Simulation summary

Crystal	Case	Theory	Remark	log10 of the reactive sticking coefficient at 300 °C, neglecting site blocking by the layer
CH₃CH₂I* dissociation into C₂H₅* + I* on the Ir(111) surface at an acac coverage of 3.1 nm⁻²	1.61 nm² cell, acac: acetylacetonate	harmonic transition-state theory on RPBE//rev-vdW-DF2	the layer has a lower arrangement that the search missed; the layer rearranges into a higher form than its reference, and a lower one may exist; the search may have missed a lower arrangement of the layer; further bonds break past the saddle	-29.3
elementary step *N₂H₄ → 2 *NH₂ on Mo(321) in the presence of 3.6 preadsorbed N(CH₃)₂ species per nm²	lateral cell area: 1.11 nm²	harmonic transition-state theory on rev-vdW-DF2	this method missed its lab check on clean surfaces' barriers; any barrier to entering the layer is left out	0.0
Rh(hfac)(CO)₂* → Rh(hfac)(CO)* + CO* on Rh(211) with 10.1 H atoms nm⁻² preadsorbed	1.78 nm² cell, hfac: hexafluoroacetylacetonate	harmonic transition-state theory on RPBE//rev-vdW-DF2	may be too fast, as any rise to the separated fragments isn't counted	-8.3
loss of one H atom from adsorbed Si₂H₆ to the Ru(0001) surface, leaving SiH₃SiH₂* and H*, at a chlorine precoverage of 5.9 atoms per nm²	lateral cell area: 1.02 nm²	harmonic transition-state theory on optB88-vdW//rev-vdW-DF2	the same calculation in rev-vdW-DF2 missed its lab check on clean surfaces' barriers	0.0
Co(CH₂CHCH₂)(CO)₃(a) → Co(CH₂CHCH₂)(CO)₂(a) + CO(a) on Si-terminated CoSi₂(111) with 5.4 adsorbed CH₃ per nm²	lateral cell area: 1.49 nm²	harmonic transition-state theory on optB88-vdW//rev-vdW-DF2	the same calculation in rev-vdW-DF2 missed its lab check on clean surfaces' barriers; the surface itself rearranges; any barrier to entering the layer is left out; only an estimate, as no saddle converged; may be too fast, as any rise to the separated fragments isn't counted	-0.8
reaction Ru(tmm)(CO)3* → Ru(tmm)(CO)2* + CO* on Al-terminated RuAl(100) precovered with 1.9 tmm per nm²	1.61 nm² cell, tmm: trimethylenemethane	harmonic transition-state theory on RPBE//rev-vdW-DF2	may be too fast, as any rise to the separated fragments isn't counted	-14.3